With r²SCAN, for the best-conducting or the mean polarisation, we obtain for Ni2AlSi3 (Pn-3m) a ħω_p of the lowest plasmon (most conductive polarisation or polarisation average) of 19.59 eV.
Calculations on cubic CdPtMg₂ (Fm-3m, cubic) with r²SCAN, for the best-conducting or the mean polarisation yield a ħω_p of the lowest plasmon (most conductive polarisation or polarisation average) of 13.15 eV.
With r²SCAN+rVV10, for the best-conducting or the mean polarisation, we obtain for tetragonal MgNa₃P (P4/nmm, tetragonal) a ħω_p of the lowest plasmon (most conductive polarisation or polarisation average) of 1.92 eV.
Calculations on trigonal In₃SiTe₂ (P-3m1, trigonal) with r²SCAN, for the best-conducting or the mean polarisation yield a ħω_p of the lowest plasmon (most conductive polarisation or polarisation average) of 14.08 eV.
With PBEsol, for the best-conducting or the mean polarisation, we obtain for CdTi₂C MAX phase (wavelength: 800, thickness: 10) (remark: above a zero of ε1 at 1.39 eV that is too damped to count) a ħω_p of the lowest plasmon (most conductive polarisation or polarisation average) of 12.18 eV.
With r²SCAN+rVV10, for the best-conducting or the mean polarisation, we obtain for tetragonal BiSn₂Na₃ (P4/mmm, tetragonal) a ħω_p of the lowest plasmon (most conductive polarisation or polarisation average) of 3.56 eV.
Calculations on tetragonal Bi₂AcLiTe (P4/nmm, tetragonal) (wavelength: 633, thickness: 10) with r²SCAN, for the best-conducting or the mean polarisation yield a ħω_p of the lowest plasmon (most conductive polarisation or polarisation average) of 14.22 eV.
Calculations on PbZrCl2 (P-6m2) with r²SCAN+rVV10, for the best-conducting or the mean polarisation yield a ħω_p of the lowest plasmon (most conductive polarisation or polarisation average) of 1.54 eV.
With PBEsol, for the best-conducting or the mean polarisation, we obtain for trigonal Al₂Nb₃ZrC₂ (P3m1, trigonal) (wavelength: 450, thickness: 10) a ħω_p of the lowest plasmon (most conductive polarisation or polarisation average) of 19.48 eV.
With r²SCAN, for the best-conducting or the mean polarisation, we obtain for cubic Ag₆PdNa (Fm-3m, cubic) (wavelength: 633, thickness: 10) a ħω_p of the lowest plasmon (most conductive polarisation or polarisation average) of 7.67 eV.
Calculations on orthorhombic Ga₆Ba (Cmmm, orthorhombic) with r²SCAN, for the best-conducting or the mean polarisation yield a ħω_p of the lowest plasmon (most conductive polarisation or polarisation average) of 12.21 eV.
With r²SCAN, for the best-conducting or the mean polarisation, we obtain for Ba2Rh2I (P63/mmc) a ħω_p of the lowest plasmon (most conductive polarisation or polarisation average) of 10.13 eV.